Simulation summary

| compound | space group | method | remark | result |
|---|---|---|---|---|
| monoclinic Ba2Ag6InAl | #12 | DFT (r2SCAN) | metallic, and in good metals electrons carry most of the heat | bulk over shear modulus 2.86; longitudinal sound speed 3.27 km/s; transverse sound speed 1.60 km/s; mean sound speed 1.80 km/s; Debye temperature 180 K; minimum lattice thermal conductivity 0.41 W/(m K) |
| orthorhombic KP | #19 | r2SCAN+rVV10 shifted to the HSE06 gap | - | refractive index at long wavelengths 2.45; electronic permittivity 5.98; refractive index at 589 nm 2.84; birefringence at long wavelengths 0.447; birefringence at 589 nm 0.765; onset of direct absorption at 1 per μm 1.82 eV |
| ScIr2Ga2 | P4/mbm | DFT (r2SCAN) | - | sizes of spin moments (with spin-orbit coupling, Sc) 0.18 μB; net spin moment (with spin-orbit coupling) 0.20 μB per formula unit |
| monoclinic Rb2WO4 | #12 | DFT (r2SCAN) | - | calculated least direct gap 5.35 eV; calculated band gap with spin-orbit coupling 5.22 eV |
| orthorhombic HfCrCo | #38 | DFT (r2SCAN) | - | states at Fermi level with spin-orbit coupling 0.89 per eV per atom; cohesive energy with spin-orbit coupling 4.80 eV/atom |
| orthorhombic Ba3Ga2Pb2 | #71 | DFT (r2SCAN) | - | volume 36.1 Å³/atom |
| hexagonal DyNiP | #194 | DFT (r2SCAN) | - | nearest neighbours (Ni–P) 2.24 Å; nearest neighbours (Dy–Ni) 2.92 Å; nearest neighbours (Dy–P) 2.93 Å |
| tetragonal Mg3Ir4Al | #123 | DFT (r2SCAN) | - | mean Bader charge (Mg) 1.62 e; mean Bader charge (Ir) -1.78 e; mean Bader charge (Al) 2.25 e |
| Sr2GaNbO6 | Fm-3m | DFT (r2SCAN) | - | mean Bader charge (Sr) 1.64 e; mean Bader charge (Ga) 2.04 e; mean Bader charge (Nb) 2.84 e; mean Bader charge (O) -1.36 e |
| CaNi4Si2 | P42/mnm | DFT (r2SCAN) | - | mean Bader basin volume (Ca) 11.7 Å³; mean Bader basin volume (Ni) 13.0 Å³; mean Bader basin volume (Si) 14.3 Å³ |
| monoclinic LiTiI4 | #10 | r2SCAN+U+rVV10 | - | hole mass within layers 2.2 m_e; hole density of states mass 3.8 m_e; effective density of valence states at 300 K 1.9e+20 per cm³; distance to the next valence band of its spin 0.00 eV; distance to the valence top of the other spin 0.08 eV |
| Hf4CoZn3 | P4/mmm | DFT (r2SCAN) | - | states at the Fermi level per eV per atom of its element (Hf 5d) 1.04; states at the Fermi level per eV per atom of its element (Co 3d) 0.42; states at the Fermi level per eV per atom of its element (Zn 3d) 0.015 |
| tetragonal Sr4Bi2S | #139 | hybrid DFT (HSE06) | - | calculated least direct gap 0.88 eV; calculated band gap with spin-orbit coupling 0.41 eV; calculated least direct gap with spin-orbit coupling 0.41 eV |
| tetragonal TiCuGaSi | #129 | DFT (r2SCAN) | - | electrons per atom (filled shells, Ga 4p) 2.2; band centre from the Fermi level (filled shells, Ga 4p) -3.74 eV; electrons per atom (filled shells, Si 3p) 3.1; band centre from the Fermi level (filled shells, Si 3p) -3.53 eV |
| Ca2RhCu3Ga4 | P-4m2 | DFT (r2SCAN) | - | electrons per atom (filled shells, Ga 4p) 2.6; band centre from the Fermi level (filled shells, Ga 4p) -2.78 eV |
| rhombohedral Fe6CoRu | #166 | DFT (r2SCAN) | - | absorption of a small sphere in water (400 to 700 nm) 13 μm²/μm³; absorption of a small sphere in water (700 to 1350 nm) 3.7 μm²/μm³ |
| V | Im-3m | DFT (r2SCAN) | - | states at the Fermi level per eV per atom of its element (V 3d) 1.45 |
| tetragonal Li2HgI4 | #121 | r2SCAN shifted to the HSE06 gap + spin-orbit coupling | - | refractive index at 589 nm (across c) 2.21; refractive index at 589 nm (along c) 2.16 |
| monoclinic Ca3Ga2Ge4 | #12 | DFT (r2SCAN) | - | field gradient Vzz (Ga) 5.79 ×10²¹ V/m²; field gradient's asymmetry (Ga) 0.74; quadrupole coupling size (Ga) 23.9 MHz; highest NQR line (Ga) 13.0 MHz |
| tetragonal Ag5CuBr8 | #82 | r2SCAN+U+rVV10 | - | energy of formation -0.39 eV/atom |
| VB3 | R-3m | DFT (r2SCAN) | - | colour CIELAB (L*) 74; colour CIELAB (a*) 3; colour CIELAB (b*) 0.00; colour CIELAB (C*) 3 |
| Na2ZrOsO6 | Fm-3m | DFT (r2SCAN) | - | states at Fermi level with spin-orbit coupling 0.29 per eV per atom; cohesive energy with spin-orbit coupling 5.42 eV/atom |
| orthorhombic Ag2ZnScF7 | #44 | r2SCAN + spin-orbit coupling | - | valence spin splitting 0.00 meV; conduction spin splitting 0.00 meV |
| hexagonal LaFe3Si2 | #194 | DFT (r2SCAN) | - | states at the Fermi level per eV per atom of its element (La 5d) 0.49; states at the Fermi level per eV per atom of its element (La 4f) 0.070; states at the Fermi level per eV per atom of its element (Fe 3d) 0.59; states at the Fermi level per eV per atom of its element (Si 3p) 0.21 |